transition-state theory on rev-vdW-DF2//r²SCAN+rVV10 gives the reaction Ru(EtCp)* + H2 → RuH(EtCp)* + H* (with that H on an atom that held the fragment) on methylated amorphous SiO2 (a model of SiOCH), with 2.8 Si-CH3 and 1.4 OH per nm², carrying the product of O-H* + Ru(EtCp)2 → O-Ru(EtCp)* + EtCpH (1.45 nm² cell, gas at 10 Pa) (remark: not checked against measurements; one patch of a glass that a learned potential made; the precursor's own reaction is doubtful; the product can fall back, so it assumes a further step that takes 1 s; the slab may have a lower form) a log10 of the net rate per site in s⁻¹ at 150 °C, ignoring competing reactions of -17.4, a log10 of the net rate per site in s⁻¹ at 250 °C, ignoring competing reactions of -16.0, a log10 of the net rate per site in s⁻¹ at 350 °C, ignoring competing reactions of -15.1 and a log10 of the net rate per site in s⁻¹ at 450 °C, ignoring competing reactions of -14.4. transition-state theory on r²SCAN+rVV10 predicts that the reaction Ru(chd)(CO)3 → RuC9H8O3(NH2)* (in which the surface's Si-N bond parts, with what it took from the surface in brackets; Ru(chd)(CO)3 = tricarbonyl(1,3-cyclohexadiene)ruthenium) at a full inhibitor layer of acetylacetone (enol) (bound by Hacac + NH2* → C5H7O2* + NH3; 3.4 per nm²), less one molecule per cell, on amorphous Si₃N₄, surface groups: 4.3 NH₂/nm² + 4.3 NH/nm² (cell footprint 1.16 nm², gas pressure set to 10 Pa) (remark: not checked against measurements; a lower path may exist; its edge-sharing tetrahedra may be unusually reactive; one patch of a glass that a learned potential made; the product can fall back, so it assumes a further step that takes 1 s; the slab has a lower form; with estimated vibrations) has a log10 of the net rate per site in s⁻¹ at 150 °C, ignoring competing reactions of -19.9, a log10 of the net rate per site in s⁻¹ at 250 °C, ignoring competing reactions of -19.1 and a log10 of the net rate per site in s⁻¹ at 350 °C, ignoring competing reactions of -18.6. transition-state theory on rev-vdW-DF2//r²SCAN+rVV10 predicts that the reaction [C2H3O2]* + Ru(dmpd)2 → dmpd* + [C2H3O2]Ru(dmpd)* (Ru(dmpd)2 = bis(2,4-dimethylpentadienyl)ruthenium) at a full inhibitor layer of acetic acid (bound by AcOH → C2H3O2* + ½ H2; 7.6 per nm²), less one molecule per cell, on clean Ru(0001) (cell footprint 1.57 nm², gas pressure set to 10 Pa) (remark: not checked against measurements; from a constrained structure, not a true saddle; the final products' energy is unknown; with estimated vibrations) has a log10 of the net rate per site in s⁻¹ at 150 °C, ignoring competing reactions of -62.2, a log10 of the net rate per site in s⁻¹ at 250 °C, ignoring competing reactions of -50.8 and a log10 of the net rate per site in s⁻¹ at 350 °C, ignoring competing reactions of -43.1. transition-state theory on HSE06-D3(BJ)//r²SCAN+rVV10 gives the reaction HfCl4 → HfCl3* + Cl* at a full inhibitor layer of ethanol (bound by EtOH + OH* → C2H5O* + H2O; 5.9 per nm²), less one molecule per cell, on a-HfO₂ slab with 6.7 surface OH per nm² (cell footprint 1.19 nm², gas pressure set to 10 Pa) (remark: not checked against measurements; one patch of a glass that a learned potential made; the product can fall back, so it assumes a further step that takes 1 s; the top may be a constrained point on the way into the layer; with estimated vibrations) a log10 of the net rate per site in s⁻¹ at 150 °C, ignoring competing reactions of -0.4, a log10 of the net rate per site in s⁻¹ at 250 °C, ignoring competing reactions of -2.9 and a log10 of the net rate per site in s⁻¹ at 350 °C, ignoring competing reactions of -4.6.